Simulation summary

We ran PBEsol + dilute-defect thermodynamics on Ru$_{2}$Si (Pnma, no. 62) (off-stoichiometric, +0.2 at.% Si) (remark: the same calculation in r2SCAN missed its lab check on diffusion in compounds) and found that its effective activation energy for diffusion via Ru vacancies along the b axis at 300 °C (formation + migration) is 2.91 eV, its effective activation energy for diffusion via Si vacancies along the b axis at 300 °C (formation + migration) is 5.07 eV and its E$_{a}$^eff (Ru_i, b axis, 300 °C), formation + migration is 5.17 eV.